First-principles data

Compound, Symmetry, System, Theory, Result
VLiO2 (11-20) surface, "R-3m, rhombohedral", 6.9 Å slab, PBEsol, surface energy 1.59 J/m²
Ti4HfN5, "C2/m, monoclinic", "phosphorus substituting for nitrogen (next to 2 Hf and 4 Ti), substitution level 1/15", SevenNet-0 (machine-learned potential), substitution energy 3.09 eV